First-principles data

| Compound | Space group | Theory | Volume [Å³ per atom] |
|---|---|---|---|
| CoNi2Ge6 | I4/mmm | SevenNet-0 (machine-learned potential) | 15.6 |
| monoclinic PbGeSiO6 | No. 3 | PBE | 18.2 |